DFT results

hexagonal WPd3 (P6_3/mmc); DFT (r2SCAN); crystal density 14.05 g/cm^3; ΔE vs. competing phases 148 meV per atom; E_coh per atom 5.01 eV per atom; D(EF) 0.73 per eV per atom
monoclinic Li2Mg5In2O9 (Cm); G0W0 with the Bethe-Salpeter equation (from r2SCAN); lowest G₀W₀-BSE excitation energy at Q = 0 5.50 eV
hexagonal Ti2AuO (P6_3/mmc); DFT (r2SCAN); calculated band gap 0.00 eV
tetragonal La2MgNi2 (P4/mbm); DFT (r2SCAN); atomic volume 22.7 Å3/atom
hexagonal Zn(OH)Cl (P6_3mc); G0W0@r2SCAN (with r2SCAN's spin-orbit coupling added); calculated lowest direct G₀W₀ quasiparticle gap including SOC 5.49 eV; calculated energy of the minimum direct gap above Eg in G₀W₀ with SO coupling 0.00 eV
triclinic BaNi2Pt6HgSi8 (P1); DFT (PBEsol); atomic volume 17.1 Å3/atom
Ba2La2GeS3 (Pmma); r2SCAN+rVV10; E_f -2.05 eV per atom
triclinic TaTe2Cl6 (P-1); hybrid DFT (HSE06); calculated direct band gap 1.26 eV